Simulation summary

compound  space group  theory  enthalpy of formation [eV/atom]
ordered InSb0.5As0.5  P-4m2  r²SCAN  -0.29